DFT results

Q: What does r²SCAN+rVV10 give for a cluster of 3 W atoms on Ru(0001) precovered with 0.25 ML of O at hcp sites in a (2×2) pattern (putative global minimum, including any reaction with the surface) (remark: it reacts with the surface, and a lower structure may well be missing; the slab's magnetism may be an artefact)?
A: The d_min(W-W) in the cluster is 2.98 angstrom, the shortest distance to a surface O atom is 1.78 angstrom, the Bader net charge on the supported cluster (positive = electron-deficient) is 4.80 e, the cluster net spin magnetic moment from Hirshfeld analysis is 0.0 μB and the E_adh (vs. isolated cluster at its as-adsorbed geometry, positive if bound) is 22.88 eV.

Task: estimate the GGA-PBEsol result for the Zr_Sc defect in L12 scandium trialuminide (remark: not checked against measurements).
Answer: isotropic elastic dipole (positive for lattice expansion) -0.2 eV

Q: What does r²SCAN + spin-orbit coupling give for Sn4As3 (R-3m, rhombohedral) (after r2SCAN structural relaxation) (remark: without dispersion, so weakly bound layers or chains may lie too far apart)?
A: The Fermi velocity averaged over the Fermi surface is 9.47 ×10⁵ m/s.

Q: What does r²SCAN with semicore states give for an O atom (bonded to 1 In, 1 Ga and 1 Zn at 1.85 to 2.14 Å) in amorphous In-Ga-Zn oxide (In:Ga:Zn = 4:2:3) (defect-free, quenched sample 3) (remark: such values missed their lab check; a learned potential made the glass)?
A: The electric quadrupole coupling constant C_Q of the O-17 nucleus is 4.53 MHz.

Q: What does r²SCAN give for an O atom (bonded to 1 In and 3 Zn; 2.85 Å from the defect) at interstitial H (charge -1; as H on metal; nearest metals Zn at 1.6 Å, Zn at 1.9 Å, Zn at 2.4 Å, Zn at 2.4 Å and Zn at 2.9 Å) in a-In-Zn-O (cation ratio In:Zn = 1:5) (remark: not checked against measurements; a learned potential made the glass; usually not the lowest form at this charge; without the cell's charged background, about 0.2 eV higher per unit of positive charge; with the core hole its sign may differ)?
A: The initial-state contribution to the O 1s binding energy shift from the average over O atoms in the defect-free film is 0.33 eV and the O 1s binding energy shift without final-state effects, relative to the same atom in the absence of the defect is -0.30 eV.

Q: What does RPBE + Boltzmann transport give for L12 TaIr3 (Pm-3m) (remark: the same calculation in r2SCAN missed its lab check)?
A: The λ_mfp at 295 K, from ρλ/ρe-ph is 15.3 nm and the current-weighted electron mean free path at 295 K is 18.6 nm.

Q: What does HSE06 on r²SCAN geometries give for a Zn atom (bonded to 4 O; 2.48 Å from the defect) at interstitial H (charge -1; as a hydroxyl; nearest metals Ga at 2.3 Å, Zn at 2.4 Å, Zn at 2.5 Å, Zn at 2.5 Å and In at 3.1 Å) in amorphous In-Ga-Zn oxide (In:Ga:Zn = 1:1:2) (remark: such values missed their lab check; a learned potential made the glass; it may ionize in a larger cell; metals trap two of the electrons, and in HSE06 such forms are almost never as stable as charge +1)?
A: The zinc-67 quadrupolar coupling C_Q is -26.0 MHz.

Q: What does r²SCAN-D4//ωB97X-D3(BJ) give for the gas-phase dissociative electron attachment e⁻ + dmae → CH2NMe2⁻ + HCHO (parent molecule: 2-dimethylaminoethoxyl radical) (remark: not checked against measurements)?
A: The thermodynamic threshold energy at 0 K is 0.85 eV.

Task: estimate the HSE06 (partly with r²SCAN force constants) + T-matrix and Boltzmann transport result for the Co_Al defect in AlAs (aluminum arsenide) (charge state -1, 3 unpaired electrons, free-carrier scattering neglected) (remark: the same calculation in r2SCAN missed its lab check on dopants that give free carriers; the defect's scattering is probably a little low; leaves out scattering by the defect's spin or reorientation).
Answer: critical defect concentration for a 10% drop in κL at 300 K 1.1e+19 cm⁻³ and critical defect concentration for a 50% drop in κL at 300 K 1.5e+20 cm⁻³

Q: What does LAK ΔSCF on r²SCAN geometries give for an O atom (neighbours Ga at 1.82 Å (which has 4 O), Zn at 1.98 Å (5 O), In at 2.14 Å (4 O); 2.4 Å from the defect) at an O vacancy (charge 0; the missing O was bonded to 1 In and 2 Ga; nearest metals Ga at 1.6 Å, In at 1.7 Å, Ga at 2.5 Å, Zn at 3.0 Å and Ga at 3.5 Å) in low-density non-crystalline InGaZnO4 (mass density 5.53 g/cm³) (remark: not checked against measurements; a learned potential made the glass)?
A: The O 1s core-level shift (CLS) from the mean O binding energy in the pristine film is -0.04 eV.

Q: What does harmonic transition-state theory on optB88-vdW//rev-vdW-DF2 give for the step WOCl4* + H* → WOCl3* + HCl* on the Si-terminated (112) facet of the tetragonal phase of WSi2 (remark: the same calculation in rev-vdW-DF2 missed its lab check on barriers; the saddle is only one stage's, and another may be higher; a lower path, on which other bonds change too, may exist; the barrier may be far too high, as the path may not begin at the reactant's lowest pose; DFT didn't follow the whole path)?
A: The common logarithm of the rate constant of the forward reaction in s⁻¹ per site, at 200 °C and unit coverages is -8.1, the common logarithm of the rate constant of the forward reaction in s⁻¹ per site, at 300 °C and unit coverages is -4.4 and the common logarithm of the rate constant of the forward reaction in s⁻¹ per site, at 400 °C and unit coverages is -1.8.

Q: What does PBEsol + Boltzmann transport with a constant mean free path give for oP10-chromium tetraboride (r2SCAN cell and atomic positions, with b > a > c) (remark: not checked against measurements)?
A: The three-axis-averaged transverse orbital Δρ/ρ(0) at Bℓ = 100 T nm (ℓ the mean free path) is 1.8 %, the three-axis-averaged transverse orbital Δρ/ρ(0) at Bℓ = 1000 T nm (ℓ the mean free path) is 65 %, the orbital Δρ∥/ρ0 averaged over three axes at Bℓ = 100 T·nm is 0.94 % and the orbital Δρ∥/ρ0 averaged over three axes at Bℓ = 1000 T·nm is 19 %.

Q: What does transition-state theory on RPBE//r²SCAN+rVV10 give for the etch step (*O)3ZrF + HCl(g) → (*O)2ZrClF···*OH (HCl adding across the Zr-O back bond; Zr in place of the reacting Si atom) on single-silanol-terminated (101) surface of α-cristobalite SiO2 with a hydroxyl density of 4.9 nm⁻² (periodic slab with a lateral area of 1.63 nm²) (remark: r2SCAN+rVV10 missed its lab check on barriers)?
A: The log10 of the reaction rate per free site in s⁻¹ from the gas phase at 1 Torr and 25 °C is -2.5, the log10 of the reaction rate per free site in s⁻¹ from the gas phase at 1 Torr and 250 °C is -0.4 and the log10 of the reaction rate per free site in s⁻¹ from the gas phase at 1 Torr and 600 °C is 0.9.

Task: estimate the LAK on r²SCAN geometries result for an O atom (bonded to 4 Zn at 1.94 to 2.02 Å) in amorphous In-Zn oxide (In:Zn = 1:2) (defect-free, quenched sample 2) (remark: such values missed their lab check; a learned potential made the glass).
Answer: electric quadrupole coupling constant C_Q of the O-17 nucleus 2.76 MHz

Q: What does r²SCAN+rVV10 give for a Pca2_1 Hf0.5Zr0.5O2(111) ferroelectric capacitor with Pt(111) electrodes under short-circuit boundary conditions (4-cation-layer ordered-alloy film, fcc Pt coherently strained to it, single domain, atomically abrupt interfaces, cubic fluorite as the polarization reference, P pointing from layer 1 to the last layer) (remark: not checked against measurements; an electrode reconstructed)?
A: The average Bader charge of the cations in cation plane 1 is 2.63 e, the average Bader charge of the cations in cation plane 2 is 2.67 e, the average Bader charge of the cations in cation plane 3 is 2.67 e and the average Bader charge of the cations in cation plane 4 is 2.58 e.

Q: What does PBE0-D3(BJ)//ωB97X-D3(BJ) give for the gas-phase dissociation nPr → CH3CH2CH + H (parent molecule: propyl radical) (remark: not checked against measurements; a ground state's spin is unsure)?
A: The bond cleavage energy at 0 K is 4.50 eV.